Calculated properties

Cu2PF (space group P-4m2)
functional: vdW-DF-cx
remark: doubtful: it relaxed to a cell whose proportions differ from the given one's by over 8%
elastic constant C44: -0.83 GPa

ordered Zr0.5Hf0.5C (space group P4/mmm)
functional: PET-OMat-S (machine-learned potential)
elastic constant C44: 148.6 GPa
ν_VRH: 0.215
polycrystalline longitudinal sound velocity: 6.822 km s⁻¹
vt (polycrystal): 4.111 km s⁻¹
Debye temperature derived from elastic moduli: 578.7 K

SrCuN (strontium copper nitride) (space group P63/mmc)
functional: r2SCAN meta-GGA
elastic constant C44: 50.33 GPa
ν_VRH: 0.278
polycrystalline longitudinal sound velocity: 5.155 km s⁻¹
vt (polycrystal): 2.857 km s⁻¹
Debye temperature derived from elastic moduli: 383.5 K

Ni-Co-Al compound Ni3Co3Al2 (space group P-6m2)
functional: SevenNet-l3i5 (machine-learned potential)
elastic constant C44: 55.08 GPa

YAlO3 (yttrium aluminum oxide) (space group R32)
functional: MACE-MPA-0 (machine-learned potential)
elastic constant C44: 68.86 GPa

B1 F2 Mg2 O3 Rb1 (space group R32)
functional: SevenNet-l3i5 (machine-learned potential)
elastic constant C44: 9.36 GPa
ν_VRH: 0.242
polycrystalline longitudinal sound velocity: 4.515 km s⁻¹
vt (polycrystal): 2.633 km s⁻¹
Debye temperature derived from elastic moduli: 331.3 K

ordered Ga0.5Al0.5P (space group R3m)
functional: GFN1-xTB (tight binding)
elastic constant C44: 30.33 GPa

B1 Cr6 Si1 Sn1 (space group P-6)
functional: PET-OMat-S (machine-learned potential)
elastic constant C44: 69.48 GPa

Nb-Ni-Zn compound NbNi9Zn2 (space group P4/mmm)
functional: PET-OMat-S (machine-learned potential)
elastic constant C44: 115.1 GPa
ν_VRH: 0.309
polycrystalline longitudinal sound velocity: 5.679 km s⁻¹
vt (polycrystal): 2.984 km s⁻¹
Debye temperature derived from elastic moduli: 437.7 K

C2 Si1 Zr1 (space group R3m)
functional: SevenNet-l3i5 (machine-learned potential)
remark: doubtful: the cell is unstable against strain in DFT
elastic constant C44: 27.25 GPa
ν_VRH: 0.348
polycrystalline longitudinal sound velocity: 7.149 km s⁻¹
vt (polycrystal): 3.450 km s⁻¹
Debye temperature derived from elastic moduli: 480.1 K

AlSc3O6 (space group R3)
functional: MACE-MPA-0 (machine-learned potential)
elastic constant C44: 90.75 GPa

RbZnScN2 (rubidium zinc scandium nitride) (space group P-4m2)
functional: MACE-MPA-0 (machine-learned potential)
elastic constant C44: 6.14 GPa
ν_VRH: 0.314

Al1 As4 Ga4 N1 (space group R3m)
functional: GFN1-xTB (tight binding)
elastic constant C44: 24.63 GPa
ν_VRH: 0.310
Vickers hardness HV from an empirical formula: 4.205 GPa
polycrystalline longitudinal sound velocity: 4.571 km s⁻¹
vt (polycrystal): 2.399 km s⁻¹
Debye temperature derived from elastic moduli: 288.3 K

C7 Ge1 Si4 (space group P-6)
functional: PET-MAD-S 1.6+D3(BJ) (machine-learned potential)
remark: doubtful: it relaxed to a cell whose proportions differ from the given one's by over 8%
elastic constant C44: 4.96 GPa
ν_VRH: 0.262

MgAg2Al (space group Fm-3m)
functional: r2SCAN meta-GGA
elastic constant C44: 67.21 GPa
ν_VRH: 0.320

ordered PbSi0.5Ge1.5 (space group P3m1)
functional: PET-OMat-S (machine-learned potential)
elastic constant C44: 19.23 GPa
ν_VRH: 0.284
polycrystalline longitudinal sound velocity: 3.443 km s⁻¹
vt (polycrystal): 1.892 km s⁻¹
Debye temperature derived from elastic moduli: 203.7 K